According to HSE06 hybrid DFT, a Ni<sub>In</sub> center in bixbyite In<sub>2</sub>O<sub>3</sub> (Ia-3, no. 206) (charge 0, spin 1/2, on the In site with 6 O at a mean 2.18 Å, about Ci symmetry, nucleus: In with 6 O at 2.12 to 2.24 Å, 3.79 Å from the atom with the most spin, mean of 2 alike) has an indium-115 quadrupole coupling constant eQV_zz/h of -136 MHz, an EFG asymmetry (V<sub>xx</sub> − V<sub>yy</sub>)/V<sub>zz</sub> of 0.66, a N↑ − N↓ in the atom's Voronoi cell of 0.001 electrons, a s contribution to the site's PAW-sphere spin magnetisation of 0.001 electrons and a d-projected spin magnetization within the atom's PAW sphere of -0.001 electrons.
According to HSE06 hybrid DFT, Co on Ga's site in InGaZnO4 (P2/m) (Ga and Zn ordered in rows, charge +1, spin 3/2, about Cs symmetry, nucleus: In with 6 O at 2.15 to 2.31 Å, 3.68 Å from the atom with the most spin) (remark: the ground state is unsure) has an indium-115 quadrupole coupling constant eQV_zz/h of 228 MHz, an EFG asymmetry (V<sub>xx</sub> − V<sub>yy</sub>)/V<sub>zz</sub> of 0.53, a N↑ − N↓ in the atom's Voronoi cell of 0.001 electrons, a s contribution to the site's PAW-sphere spin magnetisation of 0.001 electrons and a p-orbital spin population in the atom's PAW sphere of 0.001 electrons.